{"formula": "low-density amorphous structure of InGaZnO4 at 5.24 grams per cubic centimetre", "case": "In atom (with a share of the trapped electrons; neighbours O at 2.06, 2.21, 2.23, 2.31 and 2.33 Å; nearest metal In at 2.74 Å; 2.71 Å from the defect) at interstitial H (charge -1; as a hydroxyl; nearest metals Zn at 2.6 Å, In at 2.7 Å, In at 2.7 Å, Ga at 3.0 Å and Ga at 3.3 Å)", "xc": "LAK ΔSCF on r2SCAN geometries", "remark": "not checked against measurements; a learned potential made the glass; metals trap two of the electrons, and in HSE06 such forms are almost never as stable as charge +1; includes a lasting rearrangement of the glass; without the cell's charged background, about 0.2 eV higher per unit of positive charge", "core-electron binding energy shift ΔCEBE of In 3d from the In mean in the defect-free film [eV]": -0.45}
{"formula": "amorphous-phase In2O3", "case": "In atom (neighbours O at 2.09, 2.11, 2.18, 2.26 and 2.47 Å; H at 1.83 Å; nearest metal In at 3.09 Å; 1.83 Å from the defect) at an O vacancy holding two H (charge 0; as two H on metals; the missing O was bonded to 4 In; nearest metals In at 1.8 Å, In at 2.4 Å, In at 2.5 Å, In at 3.1 Å and In at 3.7 Å)", "xc": "r2SCAN ΔSCF", "remark": "not checked against measurements; a learned potential made the glass", "core-electron binding energy shift ΔCEBE of In 3d from the In mean in the defect-free film [eV]": -0.07}